Calculated properties

orthorhombic BTO, -2.4% uniaxial strain along [100]; DFT (PBE); longest center-to-vertex distance in the Ba coordination polyhedron 3.170 Å; mean lateral strain ε_lat 1.415 %